With r2SCAN with HSE06 band edges, we obtain for As at an interstitial site (As_i) in B1 MgO (remark: a lower state may be missing; such peaks were too low in GaN) an emission maximum assuming radiative electron capture by a center of charge +2 of 1.45 eV.

Calculations on a surface Ga atom (bonded to 4 O, and to F of the adsorbate; 2.2 Å below the adsorbate-free surface's top heavy atom) beside intact adsorbed SiF4 on bare a-InGaZnO4 surface (0.86 nm⁻² coverage) with r2SCAN ΔSCF on r2SCAN+rVV10 geometries (remark: its lab check passed, but had no case like this; one small patch, and a learned potential made the glass) yield a Ga 2p3/2 binding energy shift relative to the substrate peak of 0.81 eV, an initial-state contribution to the Ga 2p3/2 core-level shift relative to the substrate peak of 0.41 eV and a ΔBE_final(Ga 2p3/2) vs. substrate peak of 0.40 eV.